PBEsol + transition-state theory with r2SCAN vibrations run on Ni₂Si (space group Pnma, No. 62), 0.2 atomic percent excess silicon (remark: the same calculation in r2SCAN missed its lab check on diffusion in compounds; a lower path may exist) finished: diffusion activation energy Q of Ni in the c direction at 300 °C (net atomic transport, not tracer) = 1.24 eV, lg D of Ni parallel to c at 100 °C, mass-transport diffusivity rather than tracer diffusivity, D in cm² s⁻¹ = -20.2, lg D of Ni parallel to c at 300 °C, mass-transport diffusivity rather than tracer diffusivity, D in cm² s⁻¹ = -14.2, lg D of Ni parallel to c at 400 °C, mass-transport diffusivity rather than tracer diffusivity, D in cm² s⁻¹ = -12.6